{"compound": "OH on H-terminated 4H-SiC(0001), all top-layer Si dangling bonds capped by H", "system": "coverage 1.02 per nm², intact", "method": "r²SCAN+rVV10", "remark": "a self-trapped state could be lower; the gap nearly closes, so it's sensitive to the cell and method; at best metastable, as a reacted form is lower in r2SCAN+rVV10", "shortest bond length between an O atom of the adsorbate and an Si atom of the surface [angstrom]": 1.88, "maximum change in O–H bond length upon adsorption [angstrom]": -0.009}
{"compound": "OSiO adsorbed on Si-terminated PtSi(011) (axes b < a < c)", "method": "rev-vdW-DF2", "closest O(ads)–Si(surf) contact [angstrom]": 1.66, "O-Si bond length of the adsorbed species [angstrom]": 1.69}
{"compound": "OH/MoSi₂(101̄1) (hexagonal phase, Si termination)", "method": "rev-vdW-DF2", "closest O(ads)–Si(surf) contact [angstrom]": 1.75, "closest O(ads)–Mo(surf) contact [angstrom]": 2.31, "O-H bond length of the adsorbed species [angstrom]": 0.98}
{"compound": "OH adsorbed on amorphous SiO2 with 4.1 OH per nm²", "system": "coverage 0.69 per nm², intact", "method": "r²SCAN+rVV10", "remark": "distant slab atoms move, so it may depend on the cell's size; one small patch, and a learned potential made the glass; the surface is metastable, as it has a lower form; a bond of the surface opens", "shortest bond length between an O atom of the adsorbate and an Si atom of the surface [angstrom]": 1.60, "shortest O-H···O hydrogen bond length, from the adsorbate's H to the acceptor [angstrom]": 1.80, "maximum change in O–H bond length upon adsorption [angstrom]": 0.001}
{"compound": "SO2 adsorbed on bare NiSi(010), in the setting Pnma, whose b is the shortest axis", "system": "coverage 0.89 per nm², intact", "method": "rev-vdW-DF2", "remark": "may include a relaxation of the slab itself; the thin slab distorts; the surface is metastable, as it has a lower form", "shortest bond length between an O atom of the adsorbate and an Si atom of the surface [angstrom]": 1.73}
{"compound": "SiMe3(OMe) adsorbed on bare CoSi2(111), ending in a Si-Co-Si trilayer", "system": "coverage 0.91 per nm², intact", "method": "r²SCAN+rVV10", "shortest bond length between an O atom of the adsorbate and an Si atom of the surface [angstrom]": 1.95, "maximum change in Si–O bond length upon adsorption [angstrom]": 0.105, "maximum change in C–O bond length upon adsorption [angstrom]": 0.052, "maximum change in Si–C bond length upon adsorption [angstrom]": -0.020}
{"compound": "atomic O adsorbed on β-Si3N4(0001) with 6.0 Si-H and 6.0 NH per nm²", "system": "coverage 0.67 per nm²", "method": "r²SCAN+rVV10", "remark": "at best metastable, as a reacted form is lower in r2SCAN+rVV10; a bond of the surface opens", "shortest bond length between an O atom of the adsorbate and an Si atom of the surface [angstrom]": 1.66, "shortest bond length between an O atom of the adsorbate and an N atom of the surface [angstrom]": 1.46}
{"compound": "adsorbed O atom on Si-precovered Mo(110), Si precoverage 16.9 × 10¹⁴ cm⁻²", "system": "1.12 nm² cell", "method": "rev-vdW-DF2", "remark": "the surface itself rearranges; the layer rearranges into a higher form than its reference, and a lower one may exist", "closest O(ads)–Si(surf) contact [angstrom]": 1.67}
{"compound": "CH3O adsorbed on Si-terminated IrSi(011) (axes b < a < c)", "method": "rev-vdW-DF2", "closest O(ads)–Si(surf) contact [angstrom]": 1.65, "C-H bond length of the adsorbed species [angstrom]": 1.10, "C-O bond length of the adsorbed species [angstrom]": 1.43}
{"compound": "Ni(dmap)2 adsorbed on Si-terminated NiSi2(111)", "system": "dmap: 1-dimethylamino-2-propoxide", "method": "rev-vdW-DF2", "closest O(ads)–Si(surf) contact [angstrom]": 1.82, "length of the C–C bond in the adsorbed state [angstrom]": 1.52, "d_max(Ni-O) within the adsorbate [angstrom]": 2.01, "d_max(C-O) within the adsorbate [angstrom]": 1.47, "d_max(Ni-N) within the adsorbate [angstrom]": 1.97, "d_max(C-N) within the adsorbate [angstrom]": 1.50}
{"compound": "OH on the Si(100)-(2×1):Cl surface, one Cl on every dimer atom", "system": "coverage 0.85 per nm², intact", "method": "r²SCAN+rVV10", "remark": "at best metastable, as a reacted form is lower in r2SCAN+rVV10; a bond of the surface opens", "shortest bond length between an O atom of the adsorbate and an Si atom of the surface [angstrom]": 1.64, "min. d(H···Cl), H-bond with the adsorbed molecule's O-H as the donor [angstrom]": 2.29, "maximum change in O–H bond length upon adsorption [angstrom]": -0.007}
{"compound": "O2 adsorbed on Ru/Si-terminated CsCl-type RuSi(110) precovered with 13.4 O per nm²", "system": "0.97 nm² cell", "method": "rev-vdW-DF2", "remark": "the surface itself rearranges; the layer rearranges into a higher form than its reference, and a lower one may exist; an adsorbed state may be short-lived; it may split as it lands; the layer has a lower arrangement that the search missed; may include a further rebuilding of the surface", "closest O(ads)–Si(surf) contact [angstrom]": 1.67, "length of the O–O bond in the adsorbed state [angstrom]": 1.49}
{"compound": "atomic O adsorbed on Ni-terminated δ-Ni2Si(100) (axes b < a < c)", "method": "rev-vdW-DF2", "closest O(ads)–Si(surf) contact [angstrom]": 1.63, "closest O(ads)–Ni(surf) contact [angstrom]": 1.86}